{"formula": "SrPbTi2O6", "sg": "Amm2", "xc": "r²SCAN", "remark": "doubtful", "average nearest-neighbour interatomic distance [Å]": 2.012}
{"formula": "PtZrSe4", "case": "nanosheet", "xc": "PBE", "average nearest-neighbour interatomic distance [Å]": 2.591, "out-of-plane distance between the outermost atoms [Å]": 3.214, "lattice parameter along the a axis [Å]": 3.773, "lattice constant b [Å]": 6.195, "average distance from the Zr site to its 6 nearest neighbors [Å]": 2.701}
{"formula": "AlScO3", "sg": "R3m", "case": "+2% uniaxial strain along [11-20], other dimensions held", "xc": "PBEsol", "average nearest-neighbour interatomic distance [Å]": 1.919, "shortest Al–neighbor distance in the first coordination shell [Å]": 1.866, "maximum first-shell bond length around aluminum [Å]": 1.909}
{"formula": "GeTiO3", "sg": "R-3", "case": "-3% biaxial strain in the (0001) plane, other dimensions held", "xc": "rev-vdW-DF2", "average nearest-neighbour interatomic distance [Å]": 1.902, "shortest O–neighbor distance in the first coordination shell [Å]": 1.892, "maximum first-shell bond length around oxygen [Å]": 2.004}